Simulation summary

corundum (Al2O3), N_O–C_Al complex, charge +1, spin 1/2, about C1 symmetry, nucleus: Al with 5 O at 1.84 to 1.97 Å and 1 N at 2.05 Å, 2.05 Å from the atom with the most spin by DD-PBE0 on HSE06 geometries (remark: this charge is never the stable one) => quadrupole coupling eQVzz/h of ²⁷Al 4.38 MHz, net spin on the atom (in its Voronoi cell) 0.000 electrons
wurtzite AlN (P63mc), vacancy of Al next to a vacancy of N, charge +1, spin 1/2, about C1 symmetry, nucleus: Al with 4 N at 1.88 to 1.90 Å, 4.62 Å from the atom with the most spin by DD-PBE0 on HSE06 geometries => quadrupole coupling eQVzz/h of ²⁷Al 1.81 MHz, net spin on the atom (in its Voronoi cell) 0.004 electrons